Computed values

1. tetragonal La2Pt3AuGe4 (lanthanum platinum gold germanide) in P-4m2, No. 115: DFT-r2SCAN lanthanum 5d occupation number per atom 2.2, lanthanum 5d band centre (filled states only, Fermi level at zero) -2.74 eV, lanthanum 4f occupation number per atom 0.2, lanthanum 4f band centre (filled states only, Fermi level at zero) -2.07 eV, platinum 5d occupation number per atom 8.9, platinum 5d band centre (filled states only, Fermi level at zero) -3.86 eV
2. trigonal PbAlTeO6 in P-31c, No. 163: DFT-r2SCAN tellurium 5s occupation number per atom 0.7, tellurium 5s band centre (filled states only, Fermi level at zero) -10.50 eV, tellurium 5p occupation number per atom 1.3, tellurium 5p band centre (filled states only, Fermi level at zero) -6.35 eV, oxygen 2p occupation number per atom 5.0, oxygen 2p band centre (filled states only, Fermi level at zero) -3.67 eV